Computed values

Q: What does PET-MAD-S 1.6 (machine-learned potential) give for tetragonal F6HgNaRb2 (space group I4/m)?
A: The bulk modulus is 42 GPa.